First-principles data

Calculations on interstitial Ru in monoclinic HfO2 [P21/c] (with the pure elements as reservoirs) with HSE (remark: a lower state may be missing; a hybrid suits this metal reservoir poorly; not checked against measurements) yield a formation energy (charge 0, Fermi level at VBM) of 4.87 eV and a formation energy (charge -2, Fermi level at VBM) of 14.67 eV. With r2SCAN with HSE06 band edges, we obtain for C at the O position in trigonal LiNbO3 (best-case growth conditions for incorporation, μ_C = 0 eV and μ_O = -3.56 eV with the elemental standard states as zero) (remark: not checked against measurements) a formation energy (charge -2, Fermi level at VBM) of 10.86 eV. Calculations on an interstitial K atom in zinc-blende Ge0.5Si0.5 (at the chemical-potential limit giving the lowest formation energy, Δμ(K) = -0.58 eV (elemental reference)) with r2SCAN with HSE06 band edges + a hydrogenic model with r2SCAN's band mass (remark: a lower state may be missing; not checked against measurements) yield a formation energy (charge 0, Fermi level at VBM) of 4.94 eV. Calculations on interstitial H in ZrO2 [P42/nmc] (in the growth that favours it most, with chemical potentials relative to the elements of -0.71 eV for H) with r2SCAN with HSE06 band edges (remark: not checked against measurements) yield a formation energy (charge +1, Fermi level at VBM) of -1.67 eV, a formation energy (charge -1, Fermi level at VBM) of 6.33 eV and an energy of defect formation with the Fermi level at the gap centre of 1.19 eV. With r2SCAN with HSE06 band edges, we obtain for Gd at the Zn position in tetragonal Zn2SnO4 [P4122] (substituting at Wyckoff site 4c with 4 O around it at a mean 1.99 Å, best-case growth environment for doping, Gd at -5.69 eV and Zn at -0.48 eV versus their elemental reservoirs) (remark: the guest's 4f shell is frozen; not checked against measurements) a formation energy (charge +1, Fermi level at VBM) of -1.66 eV and an energy of defect formation with the Fermi level at the gap centre of -0.02 eV. Calculations on P at the Pb position in tetragonal PbTiO3 [P4mm] (best-case growth conditions for incorporation, μ_P = -2.64 eV and μ_Pb = 0 eV with the elemental standard states as zero) with r2SCAN with HSE06 band edges (remark: not checked against measurements) yield a formation energy (charge +3, Fermi level at VBM) of -0.95 eV, a formation energy (charge +2, Fermi level at VBM) of 0.61 eV, a formation energy (charge +1, Fermi level at VBM) of 1.78 eV, a formation energy (charge 0, Fermi level at VBM) of 4.59 eV, a formation energy (charge -1, Fermi level at VBM) of 8.23 eV and an energy of defect formation with the Fermi level at the gap centre of 3.31 eV. Calculations on Br at the O position in c-In2O3 (best-case growth conditions for incorporation, μ_Br = -1.37 eV and μ_O = -2.98 eV with the elemental standard states as zero) with r2SCAN with HSE06 band edges (remark: not converged with the cell's size; not checked against measurements) yield a formation energy (charge +1, Fermi level at VBM) of -0.02 eV and an energy of defect formation with the Fermi level at the gap centre of 1.28 eV. With r2SCAN with HSE06 band edges + a hydrogenic model with r2SCAN's band mass, we obtain for an interstitial Al atom in zinc-blende ZnSe (at the chemical-potential limit giving the lowest formation energy, Δμ(Al) = -0.07 eV (elemental reference)) (remark: a lower state may be missing; not checked against measurements) a formation energy (charge 0, Fermi level at VBM) of 3.58 eV. Calculations on Ir on Ta's site in B-Ta2O5 [C2/c] (in the growth that favours it most, with chemical potentials relative to the elements of -0.66 eV for Ir and -8.07 eV for Ta) with r2SCAN with HSE06 band edges (remark: not checked against measurements) yield a formation energy (charge +4, Fermi level at VBM) of -2.33 eV, a formation energy (charge +3, Fermi level at VBM) of -1.91 eV, a formation energy (charge +2, Fermi level at VBM) of -1.18 eV, a formation energy (charge +1, Fermi level at VBM) of -0.18 eV, a formation energy (charge 0, Fermi level at VBM) of 1.65 eV and a formation energy (charge -1, Fermi level at VBM) of 3.98 eV. Calculations on an interstitial Al atom in cubic ordered InAs0.25P0.75 [P-43m] (ordered alloy, at the chemical-potential limit that minimizes the defect formation energy, μ_Al = -0.76 eV referenced to the element) with r2SCAN+rVV10 with HSE06 band edges + a hydrogenic model with r2SCAN's band mass (remark: a lower state may be missing; not checked against measurements) yield a formation energy (charge 0, Fermi level at VBM) of 3.47 eV. With r2SCAN with HSE06 band edges, we obtain for an interstitial B atom in cubic CdS [F-43m] (at the chemical-potential limit giving the lowest formation energy, Δμ(B) = -0.1 eV (elemental reference)) (remark: a lower state may be missing; an unsure finite-size correction; not checked against measurements) a formation energy (charge +3, Fermi level at VBM) of -1.12 eV and an energy of defect formation with the Fermi level at the gap centre of 2.04 eV. Calculations on Ba on Si's site in 4H-SiC [P63mc] (on the 2a site with 4 C neighbours at a mean 1.88 Å, in the growth that favours it most, with chemical potentials relative to the elements of -0.53 eV for Ba and -0.52 eV for Si) with r2SCAN with HSE06 band edges (remark: not converged with the cell's size; not checked against measurements) yield a formation energy (charge +2, Fermi level at VBM) of 7.15 eV, a formation energy (charge +1, Fermi level at VBM) of 7.93 eV, a formation energy (charge 0, Fermi level at VBM) of 9.16 eV, a formation energy (charge -1, Fermi level at VBM) of 10.81 eV, a formation energy (charge -2, Fermi level at VBM) of 12.89 eV and an energy of defect formation with the Fermi level at the gap centre of 9.16 eV. Calculations on interstitial Ni in 2H-MoS2 [P63/mmc] (in the growth that favours it most, with chemical potentials relative to the elements of 0 eV for Ni) with r2SCAN+rVV10 with HSE06 band edges (remark: a lower state may be missing; the defect may not keep this charge in a larger cell; not checked against measurements) yield a formation energy (charge +2, Fermi level at VBM) of 0.62 eV. Calculations on K on Al's site in InAl7N8 [Cm] (an ordered alloy, on the 2a site with 4 N neighbours at a mean 1.91 Å, with chemical potentials relative to the elements of -1.32 eV for K and -3.06 eV for Al) with r2SCAN with HSE06 band edges + a polaron self-interaction correction (remark: a lower state may be missing; not converged with the cell's size; not checked against measurements) yield a formation energy (charge -1, Fermi level at VBM) of 8.27 eV and an energy of defect formation with the Fermi level at the gap centre of 6.00 eV. Calculations on an interstitial C atom in B-Nb2O5 [C2/c] (at the chemical-potential limit giving the lowest formation energy, Δμ(C) = 0 eV (elemental reference)) with r2SCAN with HSE06 band edges (remark: a lower state may be missing; not checked against measurements) yield a formation energy (charge +4, Fermi level at VBM) of -9.60 eV, a formation energy (charge +2, Fermi level at VBM) of -2.40 eV, a formation energy (charge +1, Fermi level at VBM) of 1.01 eV, a formation energy (charge 0, Fermi level at VBM) of 4.45 eV and an energy of defect formation with the Fermi level at the gap centre of -1.47 eV. Calculations on Cr at the Hf position in triclinic ordered Hf0.5Zr0.5O2 [P-1] (ordered structure, atoms exchanged with the bulk elements) with HSE (remark: a hybrid suits this metal reservoir poorly; not checked against measurements) yield a formation energy (charge -2, Fermi level at VBM) of 12.41 eV. With r2SCAN with HSE06 band edges, we obtain for Zr at the Al position in monoclinic Al7BN8 [Cm] (ordered alloy, 4b site with 4 N nearest neighbors at an average distance of 1.90 Å, under the growth conditions most favorable for the defect, Δμ_Zr = -1.84 eV and Δμ_Al = -1.19 eV relative to the elemental phases) (remark: the host itself is unstable; the chemical potentials are unsure; an unsure finite-size correction; not checked against measurements) a formation energy (charge -4, Fermi level at VBM) of 22.91 eV. Calculations on interstitial Ni in diamond cubic Si [Fd-3m] (in the growth that favours it most, with chemical potentials relative to the elements of -1.05 eV for Ni) with r2SCAN with HSE06 band edges (remark: a lower state may be missing) yield a formation energy (charge 0, Fermi level at VBM) of 1.81 eV and an energy of defect formation with the Fermi level at the gap centre of 1.81 eV. With r2SCAN with HSE06 band edges, we obtain for Sn at the In position in rhombohedral ZnInGaO4 [R3m] (best-case growth conditions for incorporation, μ_Sn = 0 eV and μ_In = -0.42 eV with the elemental standard states as zero) (remark: not checked against measurements) a formation energy (charge +1, Fermi level at VBM) of -2.84 eV and an energy of defect formation with the Fermi level at the gap centre of -1.32 eV. With r2SCAN with HSE06 band edges, we obtain for an interstitial Pt atom in cubic diamond (C) (at the chemical-potential limit giving the lowest formation energy, Δμ(Pt) = 0 eV (elemental reference)) (remark: a lower state may be missing; not converged with the cell's size; not checked against measurements) a formation energy (charge +1, Fermi level at VBM) of 21.18 eV, a formation energy (charge 0, Fermi level at VBM) of 23.20 eV, a formation energy (charge -1, Fermi level at VBM) of 26.51 eV, a formation energy (charge -2, Fermi level at VBM) of 31.60 eV and an energy of defect formation with the Fermi level at the gap centre of 23.20 eV. Calculations on an interstitial P atom in 2H-MoTe2 [P63/mmc] (chemical potentials referenced to the elemental phases) with HSE (remark: a lower state may be missing; not converged with the cell's size; not checked against measurements) yield a formation energy (charge 0, Fermi level at VBM) of 1.10 eV. Calculations on Er at the Zr position in orthorhombic PbZrO3 [Pbam] (best-case growth conditions for incorporation, μ_Er = -8.09 eV and μ_Zr = -9.04 eV with the elemental standard states as zero) with r2SCAN with HSE06 band edges (remark: the guest's 4f shell is frozen; not checked against measurements) yield a formation energy (charge -1, Fermi level at VBM) of 1.95 eV and an energy of defect formation with the Fermi level at the gap centre of 0.02 eV. With r2SCAN+rVV10 with HSE06 band edges, we obtain for interstitial Ru in h-BN [P63/mmc] (in the growth that favours it most, with chemical potentials relative to the elements of 0 eV for Ru) (remark: a lower state may be missing; an unsure finite-size correction; not checked against measurements) a formation energy (charge +2, Fermi level at VBM) of 0.60 eV. Calculations on interstitial Mg in Al2SbAs [P-4m2] (an ordered alloy, in the growth that favours it most, with chemical potentials relative to the elements of -0.5 eV for Mg) with r2SCAN+rVV10 with HSE06 band edges (remark: a lower state may be missing; not checked against measurements) yield a formation energy (charge +2, Fermi level at VBM) of -0.13 eV, a formation energy (charge +1, Fermi level at VBM) of 1.06 eV and an energy of defect formation with the Fermi level at the gap centre of 1.21 eV. With r2SCAN with HSE06 band edges, we obtain for Cu at the Si position in sinoite (Si2ON2) (best-case growth conditions for incorporation, μ_Cu = 0 eV and μ_Si = -1.69 eV with the elemental standard states as zero) (remark: an unsure finite-size correction; not checked against measurements) a formation energy (charge -3, Fermi level at VBM) of 17.25 eV. With r2SCAN+rVV10 with HSE06 band edges, we obtain for F on Te's site in trigonal Te [P3121] (in the growth that favours it most, with chemical potentials relative to the elements of -2.85 eV for F and 0 eV for Te) (remark: an unsure finite-size correction; not checked against measurements) a formation energy (charge +1, Fermi level at VBM) of 1.10 eV, a formation energy (charge 0, Fermi level at VBM) of 1.28 eV, a formation energy (charge -1, Fermi level at VBM) of 1.54 eV and an energy of defect formation with the Fermi level at the gap centre of 1.24 eV. Calculations on Sn on Sb's site in AlSb [F-43m] (in the growth that favours it most, with chemical potentials relative to the elements of 0 eV for Sn and -0.48 eV for Sb) with r2SCAN+rVV10 with HSE06 band edges (remark: not checked against measurements) yield a formation energy (charge 0, Fermi level at VBM) of 1.11 eV, a formation energy (charge -1, Fermi level at VBM) of 1.39 eV and an energy of defect formation with the Fermi level at the gap centre of 0.51 eV. Calculations on an interstitial W atom in Ge-I (at the chemical-potential limit giving the lowest formation energy, Δμ(W) = 0 eV (elemental reference)) with r2SCAN with HSE06 band edges (remark: an unsure finite-size correction; a lower state may be missing; the defect may not keep this charge in a larger cell; not checked against measurements) yield a formation energy (charge +3, Fermi level at VBM) of 5.37 eV. With r2SCAN with HSE06 band edges, we obtain for an interstitial Ta atom in B20 RuSi (at the chemical-potential limit giving the lowest formation energy, Δμ(Ta) = -0.8 eV (elemental reference)) (remark: an unsure finite-size correction; a lower state may be missing; the defect may not keep this charge in a larger cell; not checked against measurements) a formation energy (charge -1, Fermi level at VBM) of 7.45 eV. With r2SCAN with HSE06 band edges, we obtain for an interstitial B atom in α-Al2O3 (at the chemical-potential limit giving the lowest formation energy, Δμ(B) = 0 eV (elemental reference)) (remark: a lower state may be missing; an unsure finite-size correction; not checked against measurements) a formation energy (charge +3, Fermi level at VBM) of -8.64 eV and an energy of defect formation with the Fermi level at the gap centre of 3.52 eV. Calculations on Sn at the As position in cubic ordered In0.75Al0.25As [P-43m] (alloy with ordered site occupancies, growth conditions best suited to forming the defect, μ_Sn − μ_Sn(elemental) = 0 eV, μ_As − μ_As(elemental) = -0.72 eV) with r2SCAN+rVV10 with HSE06 band edges (remark: the defect may not keep this charge in a larger cell; not checked against measurements) yield a formation energy (charge +3, Fermi level at VBM) of 2.05 eV and a formation energy (charge +2, Fermi level at VBM) of 1.55 eV. Calculations on C at the Ti position in rhombohedral BaTiO3 [R3m] (best-case growth conditions for incorporation, μ_C = 0 eV and μ_Ti = -4.83 eV with the elemental standard states as zero) with r2SCAN with HSE06 band edges (remark: not checked against measurements) yield a formation energy (charge +4, Fermi level at VBM) of -0.99 eV, a formation energy (charge +3, Fermi level at VBM) of -0.17 eV, a formation energy (charge +2, Fermi level at VBM) of 1.24 eV, a formation energy (charge 0, Fermi level at VBM) of 2.21 eV, a formation energy (charge -2, Fermi level at VBM) of 10.95 eV and an energy of defect formation with the Fermi level at the gap centre of 2.21 eV.